Simulation summary

Al(acac)(CH3) adsorbed on Al/Rh-terminated RhAl(110), acac: acetylacetonate by rev-vdW-DF2 => r(Al–O) within the adsorbate 1.88 angstrom, length of the longest C-O bond within the adsorbed species 1.45 angstrom
Al(CH3CH(CH2)CH3)(acac) adsorbed on Al-terminated RuAl(100), acac: acetylacetonate by rev-vdW-DF2 => r(Al–O) within the adsorbate 1.87 angstrom, length of the longest C-O bond within the adsorbed species 1.49 angstrom